crystal, space group, case, theory, result
monoclinic Mn4Pd8MgInBi2, "C2/m, No. 12", -, DFT-PBEsol, computed energy gap 0.00 eV
orthorhombic silver nickel gallium fluoride (Ag2NiGaF8), "Cmmm, No. 65", "Cd_Ag center, substituted fraction x = 1/4", HISS, D(E) averaged from about 0.4 eV below to about 0.4 eV above EF 0.000 states/eV per atom; total magnetic moment per cell 3 Bohr magnetons; largest local magnetic moment (spin contribution) 1.809 Bohr magnetons
BaAg3Sn, I4mm, "(100) surface, 9.9 Å film", PET-MAD-S 1.6 (machine-learned potential), surface energy per unit area 0.68 J/m²
NiAl, I41/amd, -, r2SCAN+rVV10+SOC, D(E) averaged from about 0.4 eV below to about 0.4 eV above EF 0.261 states/eV per atom